compound, system, method, Cu partial atomic charge (IAO) [e], mean intrinsic atomic orbital charge per ethylenediamine ligand [e], highest IAO charge on any H atom [e], spin population ρs(Cu)
aqueous [Cu(C2H8N2)3]²⁺, "octahedral, doublet, ligand bound by 6 amine N; ligand, in any protonation state: ethylenediamine", ωB97M-V/SMD//B3LYP-D4 with no outer waters, 1.31, 0.23, 0.330, 0.69